First-principles data

With DFT-HSE06, we obtain for a Sr dopant on a Hf site next to an Y dopant on a Hf site (Sr_Hf–Y_Hf) in ferroelectric orthorhombic HfO2 (charge 0, spin 1/2, about C1 symmetry, nucleus: Hf with 7 O at 2.06 to 2.27 Å, 2.1 Å from the atom with the most spin) (remark: a lower, rearranged state exists; the electron may be partly the host's own; the isotropic part lacks core polarization) an isotropic ¹⁷⁷Hf hyperfine coupling a of -19.5 MHz and an axial ¹⁷⁷Hf hyperfine coupling b (A∥ = a + 2b) of -0.70 MHz.